Computed values

According to DFT (PBEsol), P on Ta's site at the 1/2⟨111⟩ 71° mixed dislocation in tantalum (Im-3m, cubic) (1/2⟨111⟩(110) slip system, dislocation line along ⟨111⟩, one defect every 8.5 Å along the dislocation) has a nearest-neighbor distance of P at the dislocation core of 2.47 angstrom, a net charge of P at the dislocation core from Löwdin population analysis of -0.08 e, a separation between the most favourable binding site and the centre of the dislocation core of 1.4 angstrom and an excess Voronoi cell volume at its preferred segregation site in the solute-free core of -4.4 %.
At the r2SCAN molecular dynamics level, a recoiling P atom in gallium phosphide (F-43m, cubic) (PKA bonded to 4 Ga, 144-atom supercell, T = 0 K, recoil about 3° off [-1-1-1] and 3° from the direction to a bonded neighbor, impact parameter 0.1 Å with the Ga atom 2.4 Å ahead, single trajectory at a PKA energy of 14.3 eV) (remark: the pseudopotentials are a few % off in the closest collision) shows a recoil atom kinetic energy after 433.7 fs of 0.00 eV and a recoil atom kinetic energy after 651.13 fs of 0.02 eV.